DFT results

crystal  space group  system  method  remark  result
K2CdO2 (010) surface  Pbcn  6.1 Å film  r2SCAN+D3(BJ)-ATM  doubtful: the cells may differ in a second way, such as a distortion that only some of them made, so their differences needn't come from the stated change  EA 1.60 eV
SrRhNiGa2 (100) surface  I-4m2  8.2 Å film  vdW-DF3-opt2  doubtful: it includes the strain energy of another functional's geometry  surface energy 1.26 J/m²
Li3TbBi2  P-3m1  (10-10) surface, 8.0 Å film  MACE-MPA-0 (machine-learned potential)  -  surface energy 0.70 J/m²
TaNbW2Co12  Fmm2  -  r²SCAN  -  magnetic moment 0.76 μ_B/atom